Formula	Space group	System	Theory	Remark	Result
the reaction CH3CH2CH2* → CH3CHCH2* + H* on Cu(111)	-	-	RPBE//rev-vdW-DF2	-	activation energy (Ea) relative to the adsorbed reactant state 0.86 eV
amorphous InGaZnO4 quenched at 3 K/ps	-	O atom (bonded to 1 In, 1 Ga and 1 Zn; 2.80 Å from the defect) at an O vacancy holding one H (charge -1; as H on metal; the missing O was bonded to 2 Ga and 1 Zn; nearest metals Zn at 1.4 Å, Ga at 1.4 Å, Ga at 2.0 Å, Zn at 3.4 Å and Zn at 3.7 Å)	HSE06 on r2SCAN geometries	such values missed their lab check; a learned potential made the glass; it may ionize in a larger cell; metals trap two of the electrons, and in HSE06 such forms are almost never as stable as charge +1	¹⁷O QCC (C_Q) 5.72 MHz
SiBCN (amorphous, 8 at% H, model formula Si28B24N54C8H10)	-	reaction B-C + H2O → B-OH + H-C of one molecule with one B-C bond, cleavage of one 1.59 Å bond selected for a low-lying TS, attacked B coordinated to 2 N and 1 C, departing C to 3 B and 1 Si at 99°, 116° and 126° relative to the cleaved bond	r2SCAN+rVV10	this method missed its lab check on reaction energies; the glass is a bond-switching model; this glass's gap and easiest reactions may be those of defects	energy of the product minus that of the free molecule plus the empty glass -1.86 eV
N dopant at the O site of amorphous In-Zn-O with cation ratio In:Zn = 5:1	-	site-averaged	DD-PBE0	a learned potential made the glass; not checked against measurements, and a related check on crystals missed; the sites that gave a value needn't be typical	ΔE_rxn of O vacancy filling (½N2 reference, charge +2 → -1, EF = EC, negative when favored) 1.35 eV; ΔE_rxn of O vacancy filling (½N2 reference, charge 0 → -1, EF = EC, negative when favored) 0.99 eV
gas-phase reaction PMe2(NMe2) → PMe2 + NMe2	-	-	a collision-limit estimate on r2SCAN-D4//PBE0-D3(BJ)	not checked against measurements	maximum possible log10 k∞ at 200 °C, k∞ in s⁻¹ -8.9; maximum possible log10 k∞ at 300 °C, k∞ in s⁻¹ -4.0; maximum possible log10 k∞ at 400 °C, k∞ in s⁻¹ -0.5
CCHO* dissociation to CCO* + H* at the (10-15) surface of ruthenium	-	-	optB88-vdW//rev-vdW-DF2	not checked against measurements	ΔrE for separately adsorbed species 0.14 eV
CaCu2Si2	No. 139	Fuchs–Sondheimer p = 0, no grain-boundary scattering, averaged over orientations	r2SCAN + a Boltzmann size-effect model	not checked against measurements; its bulk resistivity comes from a calculation that missed its lab check	resistivity of a 5 nm wide square wire at 295 K 33.0 uOhm cm; resistivity of a 10 nm wide square wire at 295 K 20.8 uOhm cm; resistivity of a 20 nm wide square wire at 295 K 14.5 uOhm cm; resistivity of a 50 nm wide square wire at 295 K 10.8 uOhm cm
the transition state of the gas-phase abstraction Ru(cymene)(chd) + H → Ru(cyclo[C(CH(CH2)(CH3))CHCHC(CH3)CHCH])(chd) + H2	-	doublet path; chd: 1,3-cyclohexadiene, cymene: p-cymene	ωB97X-D3(BJ)	-	magnitude of the imaginary vibrational frequency 1375 1/cm; total Hirshfeld charge of the reactant 1 fragment 0.04 e; net spin population on the first reactant fragment 0.62
gaseous SiH(NHtBu)	-	name: (tert-butylamido)hydridosilicon	ωB97M-V without VV10//ωB97X-D3(BJ)	-	μ 2.26 D
reactant complex of the gas-phase abstraction Mo(PhEt)2 + H → Mo(cyclo[C(CH2CH2)CHCHCHCHCH])(PhEt) + H2	-	doublet; PhEt: ethylbenzene	r2SCAN-D4//ωB97X-D3(BJ)	not checked against measurements	H − H(separated reactants) at 298 K -6.5 kJ/mol
bare (001) surface of monoclinic HfO2	-	Cl atom (bonded to 2 Hf of the surface) of reacted BCl3 (split into BCl2 (on Hf and O) and Cl (on Hf)), at a coverage of 0.95/nm²	HSE06 ΔSCF on r2SCAN+rVV10 geometries	not checked against measurements; the surface is metastable, as it has a lower form; other products may be lower	Cl 2p3/2 CLS vs. B-bonded Cl in gas-phase BCl3 -2.68 eV
amorphous In-Ga-Zn-O (In:Ga:Zn = 1:3:6)	-	O atom (bonded to 1 In, 1 Ga and 1 Zn; to 1 In, 1 Ga and 2 Zn without the defect; 3.60 Å from the defect) at an O vacancy (charge +2; the missing O was bonded to 1 Ga and 3 Zn; nearest metals Zn at 2.2 Å, Ga at 2.5 Å, Zn at 2.6 Å, Zn at 2.7 Å and Zn at 3.4 Å)	LAK on r2SCAN geometries	such values missed their lab check; a learned potential made the glass	¹⁷O QCC (C_Q) 4.22 MHz
gas-phase dissociation GaMe(NHtBu) → Ga(NHtBu) + CH3	-	-	r2SCAN-D4//ωB97X-D3(BJ)	not checked against measurements	D_0 1.12 eV
gas-phase dissociation InMe2(SiCl3) → InMe(SiCl3) + CH3	-	-	B2GP-PLYP-D3(BJ)//ωB97X-D3(BJ)	not checked against measurements	D_0 2.60 eV
cubic BAs	F-43m	interstitial P	DD-RSH-CAM	-	minimum P–B interatomic distance in charge state +1 1.77 Å; minimum P–B interatomic distance in charge state 0 1.79 Å; minimum P–B interatomic distance in charge state -1 1.85 Å
Ge(100)-(2×1), with one H on each dimer atom	-	etch step (*Ge)2GeF2 + HF(g) → (*Ge)GeF3 + *GeH (HF breaking the Ge-Ge back bond; once the site has reacted with 1 HF), 1.28 nm² cell	r2SCAN+rVV10	its k-points omit Γ, so the gap may be too wide	pre-reaction highest occupied energy level of the slab with respect to vacuum -5.26 eV; pre-reaction lowest unoccupied energy level of the slab with respect to vacuum -3.79 eV
the reaction Ru(chd)(CO)3(g) + 6 Al(C2H5)3(g) → RuAl6(s) + C6H6(g) + 9 C2H4(g) + 9 C2H6(g) + 3 CO(g) + H2(g)	-	chd: 1,3-cyclohexadiene	r2SCAN+rVV10//rev-vdW-DF2	this method missed its lab check, putting depositions too far uphill	ΔE_rxn (electronic) 2.00 eV; reaction Gibbs energy at 200 °C with all gaseous species at partial pressures of 1 bar -8.34 eV; reaction Gibbs energy at 300 °C with all gaseous species at partial pressures of 1 bar -10.32 eV; reaction Gibbs energy at 400 °C with all gaseous species at partial pressures of 1 bar -12.25 eV
hydroxylated anatase TiO2 (001) surface, terminal OH density 4.7 nm⁻², following replacement of 0.8 OH nm⁻² by Cl	-	surface unit cell of 1.28 nm²	r2SCAN+rVV10	a rebuilt layer, which a real surface needn't reach; from a provisional projection	initial-state average ICOHP of the back bonds to O left unbroken, for surface Ti that gains 1 added Cl neighbours -3.67 eV; ⟨ICOHP⟩ of intact Ti–O backbonds, after modification, surface Ti with 1 added Cl -4.12 eV
AlBrI3 on Al-terminated gamma-TiAl(110)	-	-	optB88-vdW//rev-vdW-DF2	the same calculation in rev-vdW-DF2 missed its lab check	formation energy relative to Al(s), HBr(g), HI(g) and H2(g) -6.13 eV
gas-phase reaction Al(CH3CH(CH2)CH3)2(CH2CHCH2) → Al(CH3CH(CH2)CH3)(CH2CHCH2) + CH3CH(CH2)CH3	-	-	a collision-limit estimate on PBE0-D3(BJ) with Lindemann falloff	not checked against measurements	upper bound on the rate constant as log10(k/s⁻¹), 300 °C, 100 Pa N2 -6.2
a-InZnO (In:Zn = 2:1)	-	O atom (bonded to 4 In; 3.58 Å from the defect) at an O vacancy holding one H (charge +1; as H on metal; the missing O was bonded to 3 In; nearest metals In at 2.0 Å, In at 2.1 Å, In at 2.8 Å, In at 3.3 Å and In at 3.7 Å)	LAK on r2SCAN geometries	such values missed their lab check; a learned potential made the glass	¹⁷O QCC (C_Q) -2.36 MHz
Si(001)-(2×1) slab with the remaining surface sites passivated by hydrogen	-	band of the bend of SiH bonded to three Si (4 modes per cell) at the reacting site after the step Cl* + H* → HCl(g) (with one atom from each of two neighbouring top atoms that aren't dimerised (SiH-Cl and SiH-H); each site atom also has an outer H), 2.4 nm² supercell	r2SCAN+rVV10	the product may have lower forms	harmonic vibrational frequency of the band's lowest mode 599 1/cm; harmonic wave number of the uppermost mode in the band 633 1/cm
interstitial O in amorphous Ga-Zn oxide (Ga:Zn = 5:1)	-	at a site where it rests at charge 0 as a peroxide ion, with O bonded to Ga at 1.82 Å, and O bonded to Zn at 1.92 Å, Ga at 1.92 Å, Fermi level at the conduction band minimum, against ½O2	DD-PBE0	a learned potential made the glass; not checked against measurements, and a related check on crystals missed; a single hole may be bound too weakly; one site in one model	formation energy of the defect in the -1 charge state -0.70 eV
InP	No. 216	(111) CTB, rotation-type twin, free-carrier density 2×10²⁰ h⁺/cm³	LDA on r2SCAN geometries	not checked against measurements	planar fault energy 10.5 mJ/m²